First-principles data

Crystal	Space group	Case	Functional	Remark	Result
orthorhombic Fe3CoPd4Ni4	No. 25	+0.8% isotropic strain within the (001) plane	GGA-PBEsol	-	longest Co–neighbour distance in the first coordination sphere 2.586 angstrom; strain perpendicular to the (001) plane -0.862 %
monoclinic CoNiO2	No. 10	-2% isotropic strain within the (010) plane	GGA-PBE	-	longest Co–neighbour distance in the first coordination sphere 2.099 angstrom; strain perpendicular to the (010) plane 2.417 %
orthorhombic Sc3CoB2C2	No. 44	-1% isotropic strain within the (010) plane	GGA-PBEsol	-	longest Co–neighbour distance in the first coordination sphere 2.093 angstrom; strain perpendicular to the (010) plane 0.899 %
tetragonal Ti2Ta2NbCo5	No. 123	-1.5% isotropic strain within the (110) plane	GGA-PBEsol	doubtful	longest Co–neighbour distance in the first coordination sphere 2.954 angstrom
monoclinic Fe7Co	No. 12	+3% axial strain in the [001] direction	GGA-PBE	-	longest Co–neighbour distance in the first coordination sphere 2.536 angstrom; average transverse strain -0.760 %
monoclinic PdPtCo2O4	No. 12	-1% isotropic strain within the (010) plane	LDA	-	longest Co–neighbour distance in the first coordination sphere 1.866 angstrom; strain perpendicular to the (010) plane 0.935 %
Ti2CoNiSi2	Amm2	+3% biaxial strain in the (010) plane	GGA-PBEsol	-	longest Co–neighbour distance in the first coordination sphere 2.989 angstrom; strain perpendicular to the (010) plane -2.313 %
monoclinic Fe8Co5Ni3	No. 10	-0.8% isotropic strain within the (001) plane	GGA-PBE	-	longest Co–neighbour distance in the first coordination sphere 3.044 angstrom; strain perpendicular to the (001) plane 0.949 %